According to DD-PBE0 on HSE06 geometries, substitutional Be (Be_C) in cubic diamond (C) (charge +1, spin 3/2, about Td symmetry, nucleus: C with 4 C at 1.53 to 1.54 Å, 5.05 Å from the atom with the most spin, mean of 12 alike) has an A_iso(¹³C) of 0.49 MHz, a dipolar part of the ¹³C hyperfine interaction, (A∥ − A_iso)/2 of 0.54 MHz and a ∫(ρ↑ − ρ↓) dV over the atom's Voronoi cell of 0.010 electrons. According to HSE06, the Mg-F pair (Mg_Si–F_i) in 4H-SiC (No. 186) (4H polytype, charge +1, spin 1, on the quasi-cubic site of Si, about Cs symmetry, nucleus: C with 3 Si at 1.85 to 1.87 Å and 1 Mg at 2.12 Å, with the most spin, mean of 2 alike) has an A_iso(¹³C) of 25.7 MHz, a dipolar part of the ¹³C hyperfine interaction, (A∥ − A_iso)/2 of 26.5 MHz, a ∫(ρ↑ − ρ↓) dV over the atom's Voronoi cell of 0.556 electrons, a s-orbital spin population in the atom's PAW sphere of 0.018 electrons and a spin-up minus spin-down p occupation in the atom's PAW sphere of 0.300 electrons.